{"compound": "Al₆C₃N₂", "space_group": "R3̄m, no. 166", "method": "r2SCAN+rVV10", "formation energy [eV per atom]": -0.65}
{"compound": "Fe₁₃Co₂", "space_group": "C2/m, no. 12", "method": "DFT (r2SCAN)", "formation energy [eV per atom]": -0.07}